titanium(III) oxide chloride (TiOCl) (Pmmn), biaxial ε_∥ = -1.5%, (001) plane; r²SCAN+D3(BJ); density of states N(E) averaged over approximately E_F ± 0.2 eV: 0.503 states/eV per atom; ⟨σ_∥⟩ (tension positive): -2.595 GPa